rhombohedral NiMn2GeO6 [No. 146]
functional: r²SCAN+rVV10
theoretical lowest direct bandgap: 0.91 eV

orthorhombic Ba4FeO5 [No. 63]
functional: PBE+U
theoretical lowest direct bandgap: 1.79 eV

PbBi4Te7 [P-3m1]
functional: HSE
theoretical lowest direct bandgap: 0.74 eV
experiment: band gap = 0.2 eV

tetragonal Ba2ZrS6 [No. 137]
functional: HSE
theoretical lowest direct bandgap: 2.34 eV

tetragonal Cs2LiLuSb2 [No. 115]
functional: HSE
theoretical lowest direct bandgap: 2.04 eV

Ra2SbCl [Fm-3m]
functional: HSEsol
theoretical lowest direct bandgap: 1.85 eV
crystallographic density Dx: 6.99 g/cm^3
decomposition energy (negative if stable): 58 meV atom⁻¹

K2NiF4-type K2FeF4
functional: r²SCAN+U
theoretical lowest direct bandgap: 3.05 eV

trigonal BaInPbH [No. 156]
functional: r²SCAN
theoretical lowest direct bandgap: 0.05 eV

lithium niobate-type MgTiO3
functional: r²SCANh
theoretical lowest direct bandgap: 5.02 eV
crystallographic density Dx: 3.95 g/cm^3
decomposition energy (negative if stable): 22 meV atom⁻¹
experiment: MgTiO3 (geikielite, R-3): band gap = 3.7 eV; MgTiO3 (hexagonal, R-3): density = 3.91 g/cm³

monoclinic FeVO3(OH) [No. 9]
functional: HSE
theoretical lowest direct bandgap: 2.78 eV
crystallographic density Dx: 4.51 g/cm^3

orthorhombic Na2CuBi [No. 63]
functional: HSE
theoretical lowest direct bandgap: 1.06 eV

Rb2TiO3 [C2/m], no spin
functional: r²SCAN+U
theoretical lowest direct bandgap: 4.10 eV

BaCdGa4O8 [Imm2]
functional: HSE
theoretical lowest direct bandgap: 4.07 eV
crystallographic density Dx: 5.65 g/cm^3
decomposition energy (negative if stable): 16 meV atom⁻¹

monoclinic AuPO4 [No. 15]
functional: HSE
theoretical lowest direct bandgap: 3.62 eV
crystallographic density Dx: 5.51 g/cm^3
decomposition energy (negative if stable): -104 meV atom⁻¹

KMgInSb2 [Pnma]
functional: HSE
theoretical lowest direct bandgap: 0.60 eV

NbS2Cl2 [C2/m]
functional: HSE
theoretical lowest direct bandgap: 2.43 eV

monoclinic Rb7V2I5Br6 [No. 12]
functional: r²SCAN+U
theoretical lowest direct bandgap: 3.09 eV

calcite (CaCO3)
functional: HSE
theoretical lowest direct bandgap: 7.31 eV

CuMnVS4 [P-42c]
functional: r²SCAN
theoretical lowest direct bandgap: 0.75 eV

rhombohedral NaInS2 [No. 166]
functional: GGA-PBE
theoretical lowest direct bandgap: 2.00 eV

cubic GaVO4 [No. 227]
functional: HSE
theoretical lowest direct bandgap: 4.83 eV

KNa2BiF6 [Pmn21]
functional: r²SCAN+rVV10
theoretical lowest direct bandgap: 5.85 eV

cubic InTaF6 [No. 225]
functional: HSE
theoretical lowest direct bandgap: 5.26 eV
crystallographic density Dx: 3.18 g/cm^3
decomposition energy (negative if stable): -83 meV atom⁻¹

monoclinic NaFe(TeO3)2 [No. 14]
functional: HSE
theoretical lowest direct bandgap: 2.97 eV